First-principles data

At the HSE06 level, trigonal V5Cr2Al5O18 (P-3) shows a ΔEf of -2.84 eV/atom. At the r2SCAN level, Mg3Zn5Mo8O31(O2) (Pm) shows a ΔEf of -2.09 eV/atom. At the rev-vdW-DF2 level, monoclinic PtSeCl (P2/c) (no spin) shows a ΔEf of -0.48 eV/atom. At the HSE06 level, triclinic Ca2Si3O8 (P-1) shows a ΔEf of -3.07 eV/atom. According to r2SCAN, orthorhombic Fe5GeSi2 (Cmcm) has a ΔEf of -0.15 eV/atom. According to r2SCAN+U, Co(IO3)2 (P3) has a ΔEf of -0.63 eV/atom. When Co(IO3)2 (phase not stated) is measured, the formation enthalpy is -520.2 kJ/mol (298.15 K). According to rev-vdW-DF2, GdSnI8O23Cl (P1) has a ΔEf of -0.72 eV/atom. According to HSE06+D3, triclinic phosphorus(III) oxide (P-1) has a ΔEf of -1.69 eV/atom. Experiment gives P4O6 (monoclinic, P21/m) a formation enthalpy of -1640 kJ/mol (298 K). According to r2SCAN, monoclinic Cu5S3 (C2/m) (no spin) has a ΔEf of -0.23 eV/atom. According to r2SCAN+U+rVV10, monoclinic NiHN3O9 (Cc) has a ΔEf of -0.55 eV/atom. According to r2SCAN, rhombohedral Pt50LaBa (R-3) has a ΔEf of -0.02 eV/atom. At the r2SCAN+rVV10 level, Rb2CaHfO4 (P2/c) shows a ΔEf of -2.89 eV/atom. According to r2SCAN+rVV10, Cs2SiAs2 (P42/mcm) has a ΔEf of -0.58 eV/atom. According to r2SCAN+rVV10, monoclinic GdCe4Rb7S12 (P2/m) has a ΔEf of -1.97 eV/atom. According to r2SCAN, Nb15VMn15Be (R3m) has a ΔEf of 0.03 eV/atom. According to r2SCAN, K6BaTh6F30 (R-3) has a ΔEf of -4.05 eV/atom. At the r2SCAN+rVV10 level, cubic In3OTe (Pm-3m) shows a ΔEf of -0.35 eV/atom. At the r2SCAN+rVV10 level, monoclinic GaInS2 (C2/c) shows a ΔEf of -0.66 eV/atom. According to r2SCAN, Heusler AlZrCu2 (Fm-3m) has a ΔEf of -0.39 eV/atom. According to r2SCAN, Ca3Sn2As2Se2 (P-3m1) has a ΔEf of -1.37 eV/atom. According to r2SCAN, rhombohedral Co13Mn8Sb8 (R3m) has a ΔEf of -0.15 eV/atom. At the r2SCAN level, tetragonal Cd2PI (I-42d) shows a ΔEf of -0.40 eV/atom. At the r2SCAN level, orthorhombic Ti2MnO6 (Pbcn) shows a ΔEf of -2.86 eV/atom. According to r2SCAN, HoErLuYO6 (Ibca) has a ΔEf of -3.91 eV/atom.